- CoTh, (001) thin film, about 8 Å thick, with ruthenium in place of the outermost cobalt: DFT-PBEsol work function 3.5 eV